Calculated properties

[DFT-HSE06] Ga7AlCd6Pt2Sr4 in No. 121: density of states within about 0.4 eV of the Fermi level = 0.378 states/eV per atom
[DFT-r2SCAN] strontium copper arsenide (Sr2Cu6As5) in No. 139, point defect Cu_As[0] (site 2 of 3), simulation box of 26 atoms: density of states within about 0.4 eV of the Fermi level = 0.275 states/eV per atom
[DFT-HSE06] barium gold gallium antimonide (Ba2Au4Ga3Sb) in No. 115: density of states within about 0.4 eV of the Fermi level = 0.415 states/eV per atom
[r2SCAN+SOC] intermetallic Ag3In4Sn in No. 156, point defect In_Sn[0], simulation box of 32 atoms (remark: doubtful): density of states within about 0.4 eV of the Fermi level = 0.341 states/eV per atom
[DFT-r2SCAN] intermetallic Pt6AgSn in No. 123, point defect Pt_Sn[0], simulation box of 32 atoms: density of states within about 0.4 eV of the Fermi level = 0.860 states/eV per atom
[BLYP] intermetallic BaHg2 in No. 74, point defect V_Hg[0], simulation box of 24 atoms: density of states within about 0.4 eV of the Fermi level = 0.654 states/eV per atom
[optB88-vdW] 4Hb-tantalum(IV) sulfide in No. 194: density of states within about 0.4 eV of the Fermi level = 0.530 states/eV per atom
[DFT-r2SCAN] intermetallic LaGa2 in No. 191: density of states within about 0.4 eV of the Fermi level = 0.495 states/eV per atom, shear modulus (Hill average) = 57.96 GPa, Young's modulus (Hill average) = 137.5 GPa, elastic constant C11 = 166.7 GPa, elastic constant C12 = 39.26 GPa, elastic constant C13 = 34.56 GPa
[r2SCAN+rVV10] C15 Co2Ti in No. 227, point defect Ir_Co, 1 of 16 replaced: density of states within about 0.4 eV of the Fermi level = 1.310 states/eV per atom
[rev-vdW-DF2] intermetallic Ag9In5 in No. 156 (remark: doubtful): density of states within about 0.4 eV of the Fermi level = 0.315 states/eV per atom
[DFT-PBEsol] intermetallic Mo2RhPt in No. 25: density of states within about 0.4 eV of the Fermi level = 0.630 states/eV per atom
[DFT-r2SCAN] intermetallic TaW2Ga4 in No. 12: density of states within about 0.4 eV of the Fermi level = 0.435 states/eV per atom
[DFT-r2SCAN] Sn6CGe5 in No. 1, point defect P_Ge (site 5 of 5), 1 of 10 replaced: density of states within about 0.4 eV of the Fermi level = 0.177 states/eV per atom
[DFT (LDA)] calcium nickel zinc phosphide (Ca2Ni4ZnP3) in No. 21, point defect Se_P (5-fold site), 1 of 9 replaced: density of states within about 0.4 eV of the Fermi level = 0.518 states/eV per atom
[DFT-PBEsol] Ti2CrIr in P4/mmm, Mn substituting for Cr, 25% Mn: density of states within about 0.4 eV of the Fermi level = 0.743 states/eV per atom, spin polarisation near the Fermi level = -10.67 %
[DFT-r2SCAN] CdO in Fm-3m, As substituting for O, 1 in 16: density of states within about 0.4 eV of the Fermi level = 0.229 states/eV per atom
[DFT-PBEsol] cobalt boride (Co4B3) in No. 15: density of states within about 0.4 eV of the Fermi level = 0.993 states/eV per atom, spin polarisation near the Fermi level = -18.68 %, largest spin moment on one atom = 0.259 μB
[DFT-r2SCAN] Ca2IrCuN in P4/mmm, neutral Cu vacancy, 30-atom cell: density of states within about 0.4 eV of the Fermi level = 0.367 states/eV per atom
[v2-sregTM] intermetallic MgTaRu2 in No. 225, point defect Hf_Ta, 25% Hf-doped (remark: doubtful: differences from other cells or methods may come from unequal k-meshes, smearings or other settings): density of states within about 0.4 eV of the Fermi level = 0.794 states/eV per atom
[DFT-HSE06] lithium iron lead oxide (LiFePb2O6) in No. 146, point defect V_O[0] (next to 1 Fe and 1 Li), simulation box of 40 atoms: density of states within about 0.4 eV of the Fermi level = 0.030 states/eV per atom, spin polarisation near the Fermi level = -35.55 %, net spin moment of the cell = 8 μB, largest spin moment on one atom = 3.109 μB
[r2SCAN+SOC] intermetallic Zr4CuGa in No. 97, point defect Cu_Zr[0], simulation box of 24 atoms: density of states within about 0.4 eV of the Fermi level = 0.914 states/eV per atom
[HLE17] zirconium titanium chromium nitride (Zr2Ti2CrN5) in No. 107 (remark: not the ground state): density of states within about 0.4 eV of the Fermi level = 0.398 states/eV per atom, spin polarisation near the Fermi level = -4.20 %, largest spin moment on one atom = 3.401 μB
[BEEF-vdW] Hf5S2Se6Te2 in No. 156, point defect O_i[0], simulation box of 45 atoms: density of states within about 0.4 eV of the Fermi level = 0.204 states/eV per atom
[OFR2] Cu3AsS4 in No. 215, point defect Ag_As, 1 of 4 replaced: density of states within about 0.4 eV of the Fermi level = 0.550 states/eV per atom